| Crystal | Symmetry | Theory | Atomic volume [A^3/atom] |
|---|---|---|---|
| monoclinic Zn11Ni9Al2O24H2 | C2/m | DFT-HSE06 | 9.4 |
| tetragonal Al5Ga3Sb8 | P-4 | r²SCAN+rVV10 | 28.9 |
| monoclinic Lu4Sc2Hf4C8Bi | P2/m | DFT-r2SCAN | 16.2 |
| hexagonal sodium tetrasilicate | P63/m | r²SCAN+rVV10 | 11.1 |
| monoclinic ZrGaF7 | P21/c | DFT-r2SCAN | 12.2 |
| WMoO6 | P21 | r²SCAN+U | 13.2 |
| rhombohedral Ti15Lu16TeO56 | R-3m | DFT-r2SCAN | 11.5 |
| WB6O12 | R-3 | DFT-r2SCAN | 14.1 |
| monoclinic Ta4Cu5O12 | C2/m | DFT-r2SCAN | 13.5 |
| orthorhombic PdNbSi | Pnma | r²SCAN+rVV10 | 14.9 |
| cubic Ir2MgS4 | Fd-3m | DFT-r2SCAN | 18.7 |
| monoclinic CrTeO6 | P21 | r²SCAN+rVV10 | 12.9 |
| monoclinic BEL | C2/c | DFT-r2SCAN | 11.4 |
| monoclinic FeMn4Ca5O10 | C2/m | r²SCAN+U | 12.2 |
| cubic RuHfSb | F-43m | DFT-r2SCAN | 20.7 |
| orthorhombic calcium tetraborate | Pnma | DFT-r2SCAN | 8.1 |
| orthorhombic Be4TeSe3 | Pmn21 | r²SCAN+rVV10 | 18.3 |
| triclinic Ge3MoTe3O2F16 | P1 | r²SCAN+rVV10 | 15.5 |
| monoclinic CoLi2N | P21/c | DFT-r2SCAN | 10.8 |
| tetragonal Al2RuNi2Te | P4/nmm | DFT-r2SCAN | 16.3 |
| ScCr6Te8 | P-3m1 | r²SCAN+rVV10 | 24.6 |
| monoclinic La5Se2S5 | C2/m | DFT-PBEsol | 26.7 |
| Y3Ta12NbO36 | P1 | r²SCANh | 12.3 |
| tetragonal Ti4Th3La5N14 | P4mm | DFT-r2SCAN | 15.0 |